r2SCAN+rVV10 gives a vacuum-separated HfO₂ (-111) slab containing 5 cation layers and constructed from the monoclinic structure (space group P21/c) (1 NH₃ adsorbed on each surface per 44 Å² cell) (remark: not checked against measurements) a spacing between cation layers 1 and 2 (counted from the surface, mean of both faces) of 3.145 Å and a spacing between cation layers 2 and 3 (counted from the surface, mean of both faces) of 3.136 Å.